First-principles data

transition-state theory on rev-vdW-DF2//r2SCAN+rVV10 (no better than guessing on published processes) run on bare Ru(0001) vs. a-SiO₂ (4.1 OH/nm²), initial uptake of bis(cyclopentadienyl)ruthenium after the inhibitor (dimethylamino)trimethylsilane (100 Pa; a layer with a one-molecule gap in each cell wherever it stays), partial pressure of the precursor: 10 Pa (remark: this method missed its lab check on sticking probabilities; first steps on ideal surfaces, not a film's selectivity; one patch of a glass that a learned potential made; the slab has a lower form; this approach missed its lab check on selectivity; uptake on Ru(0001) may be too high; uptake on SiO2 may be too high) finished: log10 of the uptake selectivity for Ru(0001) over SiO₂ (ratio of rates) at 150 °C = 25.0, log10 of the uptake selectivity for Ru(0001) over SiO₂ (ratio of rates) at 250 °C = 21.0